First-principles data

r2SCAN meta-GGA predicts that CaMg5As4 in P-3m1 has a mass per unit volume of 3.45 g/cc, a formation energy with respect to competing phases of 17 meV per atom and an atomization energy per atom of 3.16 eV per atom. r2SCAN meta-GGA gives rock-salt ZrN in Fm-3m a mass per unit volume of 7.25 g/cc, an atomization energy per atom of 7.18 eV per atom and a density of states at the Fermi level of 0.325 per eV per atom. Experimentally, it has a density of 7.32 g/cm³ (cubic, 293 K) and a cohesive energy of 7.51 eV per atom (cubic, atomization energy from thermochemical data at 298 K). r2SCAN meta-GGA gives tetragonal calcium tungsten oxide a mass per unit volume of 6.13 g/cc, a formation energy with respect to competing phases of -135 meV per atom and an atomization energy per atom of 6.44 eV per atom. Experiment gives it a density of 6.1 g/cm³ (scheelite, single crystal). r2SCAN meta-GGA predicts that La3Ni3Ga in Cmcm has a mass per unit volume of 7.42 g/cc, a formation energy with respect to competing phases of 18 meV per atom, an atomization energy per atom of 4.48 eV per atom and a density of states at the Fermi level of 0.84 per eV per atom. r2SCAN+rVV10 gives zirconium tritelluride in P2_1/m a mass per unit volume of 6.64 g/cc, a formation energy with respect to competing phases of -15 meV per atom, an atomization energy per atom of 4.17 eV per atom and a density of states at the Fermi level of 0.30 per eV per atom. As measured, it has a density of 6970 kg/m³. r2SCAN meta-GGA predicts that FeB-type zirconium monogermanide has a mass per unit volume of 7.23 g/cc, a formation energy with respect to competing phases of -27 meV per atom, an atomization energy per atom of 5.65 eV per atom and a density of states at the Fermi level of 0.17 per eV per atom. r2SCAN meta-GGA predicts that SrPtGa in P2_13 has a mass per unit volume of 7.77 g/cc, a formation energy with respect to competing phases of -17 meV per atom, an atomization energy per atom of 4.36 eV per atom and a density of states at the Fermi level of 0.42 per eV per atom. r2SCAN meta-GGA predicts that V4C3 in Cmmm has a mass per unit volume of 5.77 g/cc, a formation energy with respect to competing phases of 64 meV per atom, an atomization energy per atom of 6.51 eV per atom and a density of states at the Fermi level of 0.61 per eV per atom. r2SCAN meta-GGA gives Ni6InTe2 in I4mm a mass per unit volume of 8.81 g/cc, a formation energy with respect to competing phases of 38 meV per atom, an atomization energy per atom of 3.99 eV per atom and a density of states at the Fermi level of 0.53 per eV per atom. r2SCAN meta-GGA predicts that Ga4SiO8 in C2/m has a mass per unit volume of 5.32 g/cc, a formation energy with respect to competing phases of 65 meV per atom and an atomization energy per atom of 5.22 eV per atom. r2SCAN meta-GGA predicts that Sc3TaN4 in Cmmm has a mass per unit volume of 7.01 g/cc, a formation energy with respect to competing phases of 35 meV per atom, an atomization energy per atom of 6.90 eV per atom and a density of states at the Fermi level of 0.21 per eV per atom. r2SCAN meta-GGA gives BYF in C2/m a mass per unit volume of 5.04 g/cc, a formation energy with respect to competing phases of -6 meV per atom and an atomization energy per atom of 6.01 eV per atom. When it is measured, the density is 5 g/cm³. GGA-PBEsol gives ScIr3B in Pm-3m a mass per unit volume of 15.24 g/cc, a formation energy with respect to competing phases of 93 meV per atom and a density of states at the Fermi level of 0.42 per eV per atom. r2SCAN meta-GGA gives Ga4SnO8 in C2/m a mass per unit volume of 5.81 g/cc, a formation energy with respect to competing phases of 10 meV per atom and an atomization energy per atom of 4.90 eV per atom. r2SCAN meta-GGA predicts that Li2SiS3 in Cmc2_1 has a mass per unit volume of 1.95 g/cc, a formation energy with respect to competing phases of -9 meV per atom and an atomization energy per atom of 3.99 eV per atom. When it is measured, the density is 1.97 g/cm³ (equilibrium orthorhombic, calculated from lattice parameters). r2SCAN meta-GGA gives sodium in Im-3m a mass per unit volume of 1.01 g/cc, a formation energy with respect to competing phases of -1 meV per atom, an atomization energy per atom of 1.08 eV per atom and a density of states at the Fermi level of 0.45 per eV per atom. In experiments on it, the density is 970 kg/m³, or 0.97 g/cm³ (at STP) and the cohesive energy is 25.9 kcal/mol, or 1.12 eV per atom.